Calculated properties

Within optB88-vdW, Hf₃ZrS₂ in P3̄m1, No. 164 (remark: doubtful: it includes the strain energy of another functional's geometry) is found to have an energy of mixing from Zr2S and Hf2S in the P-3m1 structure of 0.668 meV/atom.